Calculated properties

- monoclinic TlAc₃O₃ (space group C2/m, monoclinic): r2SCAN+rVV10 mean atomic volume 24.9 Å3/atom
- monoclinic La₄Ni₂Au (space group Cc, monoclinic): DFT-r2SCAN formation energy from the elements -0.39 eV per atom
- cubic NaAg₃S₂ (space group Fd3̄m, cubic): DFT-r2SCAN Pugh's ratio B/G 2.80, longitudinal speed of sound 3.00 km/s, shear-wave speed cs 1.47 km/s, Debye-averaged speed of sound 1.66 km/s, Debye temperature 182 K, κ_min 0.45 W/mK
- KFeCl4 (space group Pnna): r2SCAN+U+rVV10 dE_g/dP -69.7 meV/GPa, computed dE_g/d ln V 0.98 eV, computed slope of the minimum direct gap vs. ln(V/V0) 0.95 eV, logarithmic volume derivative of the magnetic moment 0.03, hydrostatic bulk modulus 14.1 GPa
- tetragonal TiTa₂Sb (space group P4₂/mmc, tetragonal): DFT-r2SCAN N_3d(EF) of Ti in states/(eV·Ti atom) 1.40, N_5d(EF) of Ta in states/(eV·Ta atom) 1.10, N_5s(EF) of Sb in states/(eV·Sb atom) 0.018, N_5p(EF) of Sb in states/(eV·Sb atom) 0.11
- monoclinic Cs₂CeAc₂S₆ (space group C2/m, monoclinic): r2SCAN+rVV10 distance to the convex hull 63 meV per atom, atomization energy per atom 5.03 eV per atom, volumetric mass density 4.44 g/cm³, formation energy per atom including spin-orbit coupling -2.117 eV per atom
- triclinic MgFeP₂O₇ (space group P1̄, triclinic): DFT-HSE06 computed smallest direct gap 4.27 eV
- hexagonal CaIr₃Ge₂ (space group P6/mmm, hexagonal): DFT-r2SCAN formation energy from the elements -0.56 eV per atom
- cubic Ra₂ScPaO₆ (space group Fm3̄m, cubic): DFT-HSE06 computed smallest direct gap 5.40 eV, computed fundamental gap including spin–orbit effects 5.04 eV, computed Eg^dir (with SOC) 5.11 eV
- hexagonal ScAgGe (space group P6̄m2, hexagonal): DFT-r2SCAN mean Bader basin volume V_Bader of Sc 11.9 Å^3, mean Bader basin volume V_Bader of Ag 22.1 Å^3, mean Bader basin volume V_Bader of Ge 22.3 Å^3
- Y4As3Te (space group Pmmm): r2SCAN+rVV10 spectral width of the hyperbolic regime 0.00 eV, average imaginary part of the interband relative permittivity (800–2500 nm) 1.8
- monoclinic C₁₅H₁₂ClN₃O₄ (space group Cc, monoclinic): r2SCAN+rVV10 distance between the nearest hydrogen and nitrogen atoms 1.03 Å, distance between the nearest carbon and hydrogen atoms 1.08 Å, distance between the nearest oxygen and nitrogen atoms 1.23 Å, distance between the nearest carbon and oxygen atoms 1.24 Å, distance between the nearest carbon and nitrogen atoms 1.28 Å, NN C–C separation 1.37 Å